compound & symmetry & case & theory & remark & result \\
\hline
orthorhombic perovskite CrScO3 & - & - & r2SCAN+U & - & calculated direct band gap 2.90 eV \\
In2BeSiO6 & C2 & - & DFT (r2SCAN) & - & magnetic moment per atom 0.00 μB per atom \\
(001) TcNiCu2O4 surface & P-1 & on: cation & r2SCAN+U & with the H2O split & Ead of H2O on a metal(loid) cation -1.08 eV; relative energy of adsorption ΔEad(CO) − ΔEad(H2O) at a surface metal or metalloid ion 0.21 eV \\
In3Pt6Ca13Ba2 & C2/m & - & DFT (PBEsol) & - & shear modulus of elasticity 19 GPa; modulus of elasticity in tension 49 GPa \\
Y6ScZr3Pt6 & P312 & - & DFT (r2SCAN) & the magnetic order is undecided & maximum local magnetic moment 0.26 μB; spontaneous magnetization 0.00 T; absolute spin polarisation at the Fermi level 0.00 %; energy change from FM to the most stable non-FM ordering -3 meV per magnetic atom \\
Bi3Ba5O & I4/mcm & - & r2SCAN+rVV10 & - & maximum local magnetic moment 0.22 μB; spontaneous magnetization 0.00 T; energy change from FM to the most stable non-FM ordering -7 meV per magnetic atom \\
(011) HfAgCsTe3 surface & P21/m & - & r2SCAN+rVV10 & - & surface formation energy 0.44 J m-2 \\
ReY3O7 & C2221 & - & r2SCAN, Reuss's bound at 300 K & - & Reuss bulk modulus KR at room temperature (r2SCAN) 147.1 GPa \\